Calculated properties

Compound & Case & Theory & Remark & Result \\
\hline
near-interfacial V_O center in the SiO₂ (amorphous)/β-Ga₂O₃(-201) stack & 1.2 Å into the β-Ga2O3 from interface 2, at a site bonded to 3 Ga + 1 Si & r²SCAN & one site in one model; a metastable level in HSE06; not converged with the cell's size; the same calculation in HSE06 missed its lab check & transition level above valence band of β-Ga2O3 (+2/+1) 2.87 eV \\
interstitial O near the interface of non-crystalline Al₂O₃ on β-Ga₂O₃(-201) & 3.1 Å into the amorphous Al2O3 from interface 1, bonded to 2 Al + 1 O at charge +2, bonded to 3 Al at charge -2 & TASK & one site in one model; its depth differs with its charge; the same calculation in HSE06 missed its lab check & transition level above valence band of β-Ga2O3 (+1/0) 1.41 eV \\